Simulation summary

| crystal | symmetry | system | method | remark | result |
|---|---|---|---|---|---|
| KNaSr2Br6 | R3, rhombohedral | neutral V_Br center (site 1 of 2), supercell size: 30 atoms | r2SCAN | - | total spin magnetic moment of the cell 1 μB; maximum local spin moment 0.057 μB |
| MgTiCu4 | P4/mmm, tetragonal | neutral Mg_Ti center, supercell size: 24 atoms | MS1 | doubtful | total spin magnetic moment of the cell 1.256 μB |
| Mg3HgZn2S6 | Cm, monoclinic | Au_Mg center (site 2 of 3), 1/9 substitution | r2SCAN+D4 | - | total spin magnetic moment of the cell 1 μB; maximum local spin moment 0.278 μB |
| magnesium iodide (MgI2) | P3m1, trigonal | Se_I center (site 3 of 6), 1/24 substitution | rVV10 | - | total spin magnetic moment of the cell 1 μB; maximum local spin moment 0.464 μB |